Compound	Space group	Theory	Result	measured
V2RuN	P6_3/mmc	r²SCAN	density 8.10 g/cm³; energy above competing phases 48 meV/atom; cohesive energy 5.91 eV/atom; states at Fermi level 0.57 per eV per atom	-
IrSn3S	P4/nmm	r2SCAN+rVV10	density 8.63 g/cm³; energy above competing phases 125 meV/atom; cohesive energy 4.44 eV/atom; states at Fermi level 0.28 per eV per atom	-
high-temperature clinoenstatite (magnesium metasilicate)	-	r²SCAN	density 3.10 g/cm³; energy above competing phases 7 meV/atom; cohesive energy 6.04 eV/atom	MgSiO3 (enstatite, Pbca): density = 3.21 g/cm³ (specific gravity)
Ag4MnIr3(SO4)8	P-1	r2SCANh	density 4.98 g/cm³	-
RbCaAs	P4/nmm	r²SCAN	density 3.17 g/cm³; energy above competing phases -99 meV/atom; cohesive energy 2.94 eV/atom	-
YPd3Al2	Imma	r2SCAN+rVV10	density 7.42 g/cm³; energy above competing phases 44 meV/atom; cohesive energy 5.10 eV/atom; states at Fermi level 0.50 per eV per atom	-
LaRuSi3	I4mm	r2SCAN+rVV10	density 5.99 g/cm³; energy above competing phases 3 meV/atom; cohesive energy 5.82 eV/atom; states at Fermi level 0.36 per eV per atom	-
Mg2GaSbN4	Pmn2_1	r²SCAN	density 4.79 g/cm³; energy above competing phases -1 meV/atom; cohesive energy 4.05 eV/atom	-